- monoclinic Al2Au12Ca5 in C2/m, No. 12: r²SCAN electric field gradient Vzz at Al 0.87 ×10²¹ V/m², η of the EFG at Al 0.28, Al quadrupolar coupling constant CQ (absolute value) 3.10 MHz, highest Al NQR frequency 0.916 MHz
- Pt9Cu2Au in P4/mmm: r²SCAN DOS at the Fermi level 0.77 per eV per atom
- tetragonal SnCu3Pd4 in P4/mmm, No. 123: r²SCAN mean Bader effective charge QB of Pd -0.37 e, mean Bader effective charge QB of Cu 0.22 e, mean Bader effective charge QB of Sn 0.83 e
- orthorhombic YLa3 in Cmmm, No. 65: r²SCAN average QTAIM atomic volume of La 36.9 Å³, average QTAIM atomic volume of Y 33.7 Å³